DFT results

With RPBE on rescaled rev-vdW-DF2 geometries, we obtain for Ga in place of one Ni atom 0.7 Å below the Ni-terminated δ-Ni2Si(100) surface (axes b < a < c, Ga relaxes off the site) (remark: the same calculation in rev-vdW-DF2 missed its lab check on pure metals; reference state: a host atom moved far off its site) a ΔE_seg (this site minus the equivalent site at 3.8 Å depth) of -1.28 eV. With r2SCAN with HSE06 band edges, we obtain for Na on Al's site in α-Al2O3 [R-3c] (in the growth that favours it most, with chemical potentials relative to the elements of -2.44 eV for Na and -6.62 eV for Al) (remark: not checked against measurements) an E_form at the VBM (q = -2) of 8.57 eV and a defect formation energy with EF halfway between the VBM and CBM of 0.46 eV. With r²SCAN, we obtain for a self-supporting film (orientation (0001), thickness 0.43 nm) of Ru [P6_3/mmc] (2-monolayer film, J ∥ [11-20], 300 K) (remark: not checked against measurements) a ballistic-limit G/W of 8.71 G₀/nm, an area-specific ballistic conductance G_bal/A of 1.58 ×10¹⁵ S/m², a Sharvin conductance per unit area relative to the bulk value of 1.08 and a σ/σ_bulk (same constant τ) of 0.796. With r2SCAN + Boltzmann transport, we obtain for C14 Os2Sc (remark: this method missed its lab check; the mean free path is too short for Boltzmann transport to be reliable) a ρph along the a axis at 673 K of 233 μΩ·cm, a ρc(673 K), phonon-limited of 87.0 μΩ·cm and an orientationally averaged phonon-limited resistivity at 673 K of 149 μΩ·cm. With r2SCAN ΔSCF, we obtain for Sb replacing N (SbN) in β-Si3N4 (charge 0, on the N site with 3 Si at 1.73 to 1.74 Å, atom: Si with 3 N at 1.73 to 1.76 Å and 1 Sb at 2.38 Å, 1.9 Å from the defect) (remark: such values missed their lab check; the frozen core may make Si's shifts 10 to 20% too large) a Si 2p BE shift vs. pristine crystal of -0.96 eV, an initial-state Si 2p binding-energy shift with respect to the pristine crystal of -0.45 eV and a core-hole screening component of the silicon 2p XPS chemical shift vs. the defect-free crystal of -0.51 eV. Calculations on P_S substitutional impurity in unsupported 2D penta-PdS2 with HSE (remark: such sites, shapes and spins missed their lab check) yield an overall spin moment when the charge is +1 of 0.0 μ_B, a dNN(P–S), q = +1 of 1.98 Å, a Bader charge of the P atom in charge state +1 of 0.84 e, an overall spin moment when the charge is 0 of 1 μ_B, a dNN(P–S), q = 0 of 2.07 Å and a Bader charge of the P atom in charge state 0 of 0.52 e. With r²SCAN, we obtain for an O atom (bonded to 1 In, 1 Ga and 2 Zn; to 1 In, 1 Ga and 1 Zn without the defect; 2.60 Å from the defect) at interstitial H (charge -1; as a hydroxyl; nearest metals Ga at 2.4 Å, In at 2.5 Å, In at 2.7 Å, In at 2.9 Å and In at 3.1 Å) in amorphous InGaZnO4 (a-InGaZnO4) (remark: such values missed their lab check; a learned potential made the glass; metals trap two of the electrons, and in HSE06 such forms are almost never as stable as charge +1; includes a lasting rearrangement of the glass) a ¹⁷O quadrupolar coupling constant C_Q of 3.95 MHz and a quadrupolar asymmetry parameter ηQ of 0.61. With ωB97M-V//ωB97X-D3(BJ), we obtain for the gas-phase dissociative electron attachment e⁻ + AlMe(OAc) → Al(OAc) + CH3⁻ (remark: not checked against measurements) a reaction threshold energy from thermochemistry at 0 K of 1.66 eV. Calculations on the cadmium impurity atom on the (111) facet of Ni [Fm-3m] (unreconstructed vicinal (557), A-type steps, 12.0 Å terraces, Cd adatom attached to the step, one per 7.3 Å of step length) with GGA-PBEsol yield a local magnetic moment on Cd of 0.0 μ_B. Calculations on a C atom (in C4H13HfN2O; bonded to 3 H and N; C-N 1.47 Å; one of 3 alike) of the adsorbed product of the step O-Hf(C5H5)(NMe2)2* + H2O → O-Hf(NMe2)2(OH)* + CpH (earlier: HfCp(NMe2)3 binds at O-H and loses NMe2 as HNMe2) on (101)-oriented α-cristobalite SiO2 with a single-silanol surface concentration of 4.9 × 10¹⁴ cm⁻² (adsorption density 0.61 nm⁻²) with r2SCAN+rVV10 (remark: the product may have lower forms) yield a shortest C–H bond length of 1.09 Å, a d_max(C–H) of 1.10 Å and a height above the topmost non-hydrogen atom of the adsorbate-free surface of 2.9 Å. With r2SCAN-D4//ωB97X-D3(BJ), we obtain for gaseous TaF4Cl (name: chlorotetrafluorotantalum) (remark: not checked against measurements) a VIE of 12.66 eV, an adiabatic ionization energy (AIE) of 11.31 eV, a vertical electron affinity of 0.68 eV, an adiabatic EA of 1.21 eV and a negative-ion vertical detachment energy of 1.89 eV. With HSE06 on r2SCAN geometries, we obtain for an O atom (bonded to 1 In and 3 Zn; 3.98 Å from the defect) at an O vacancy holding two H (charge 0; as two H on metals; the missing O was bonded to 1 In and 2 Zn; nearest metals Zn at 2.2 Å, In at 2.2 Å, Zn at 2.4 Å, In at 2.9 Å and Zn at 3.2 Å) in non-crystalline In–Ga–Zn oxide with [In]:[Ga]:[Zn] = 2:1:3 (remark: such values missed their lab check; a learned potential made the glass) a ¹⁷O quadrupolar coupling constant C_Q of 4.51 MHz.